formula & space group & method & formation energy [eV per atom] \\
\hline
BaSrHfTiO6 & P4/nmm & PBEsol & -3.30 \\
Y₃CCl₅ & P6̄2m & AM05 & -1.32 \\
gallium indium antimonide (Ga₄In₃Sb₇) & R3m & PET-OMat-S (machine-learned potential) & -0.11 \\
Ga₃In₂PSb₄ & R3m & PBE & -0.11 \\